Computed values

Q: What does DFT-PBEsol give for potassium lanthanum tin fluoride (KLaSnF6) [#143]?
A: The minimum optical phonon frequency ω_min at the Γ point (imaginary modes negative) is 46.18 1/cm, the mean clamped-ion dielectric constant is 2.957, the long-wavelength refractive index n_∞ averaged over polarisation directions is 1.720 and the signed birefringence (n_ε − n_ω) is 0.037.